Simulation summary

[RPBE//rev-vdW-DF2] reaction Al(CH3CH(CH2)CH3)2Cl* → Al(CH3CH(CH2)CH3)Cl* + CH3CH(CH2)CH3* on Al-terminated θ-CuAl2(001) (remark: this method puts whole depositions too far uphill): reaction energy with each species adsorbed separately = -0.31 eV